Ag$_{2}$ZnGeTe$_{4}$ (space group I-4) by DFT-r2SCAN -> volume 31 Å³/atom
PdAl$_{5}$ (space group I4/mcm) by PET-MAD-S 1.6 (machine-learned potential) -> G$_{Hill}$ 49.39 GPa, Young's modulus (Voigt–Reuss–Hill average) 126.9 GPa, elastic stiffness c11 158.5 GPa, elastic stiffness c12 55.31 GPa, elastic stiffness c13 62.80 GPa, elastic stiffness c33 214.6 GPa